Calculated properties

alpha-O2Te, Rh at the Te position (Rh_Te) by DFT (r2SCAN) → closest rhodium–oxygen distance, charge state -1 1.93 Å, Rh off-site displacement, q = -1 0.05 Å, closest rhodium–oxygen distance, charge state -2 2.01 Å, Rh off-site displacement, q = -2 0.40 Å, closest rhodium–oxygen distance, charge state -3 2.04 Å, Rh off-site displacement, q = -3 0.72 Å